First-principles data

Compound & Space group & Case & Theory & Remark & ¹³⁹La isotropic hyperfine coupling constant [MHz] & Lanthanum-139 axial hyperfine parameter b (with A∥ = a + 2b) [MHz] \\
\hline
hexagonal La2O3 & - & V_La–F_O complex, charge -3, spin 1/2, on the O site with 4 La at a mean 2.39 Å, about Cs symmetry, nucleus: La with 7 O at 2.32 to 2.72 Å, 6.75 Å from the atom with the most spin & HSE06 & hardly checked against measurements for such a metal; the orbital term is left out, and may be large; the isotropic part lacks core polarization & 16.9 & -0.33 \\
monoclinic HfO2 & - & W_Hf–La_Hf complex, charge -1, spin 1, about C1 symmetry, nucleus: La with 7 O at 2.24 to 2.45 Å, part of the defect, 3.36 Å from the atom with the most spin & PBEsol on HSE06 geometries & hardly checked against measurements for such a metal; the isotropic part lacks core polarization & 6.20 & 0.70 \\
hafnium zirconium oxide HfZrO4 & Pc & La_Hf–Ga_Hf complex, polar orthorhombic phase, Hf and Zr in alternate (001) planes, charge -1, spin 1/2, about C1 symmetry, nucleus: La with 8 O at 2.31 to 2.93 Å, part of the defect, 4.48 Å from the atom with the most spin & PBEsol on HSE06 geometries & this charge is never the stable one; the isotropic part lacks core polarization & 73.0 & 26.6 \\